First-principles data

HISS gives In substituting for Al in CaAu2Al (Pnma) (1 in 8) a density of states within about 0.4 eV of the Fermi level of 0.260 states/eV per atom. GGA-PBEsol predicts that the neutral Ge vacancy (site 8 of 8) in monoclinic Sn3SiGe4 (Cm, #8) (48-atom simulation cell) (remark: doubtful: a label or description may not fit the structure that was computed) has a density of states within about 0.4 eV of the Fermi level of 0.196 states/eV per atom.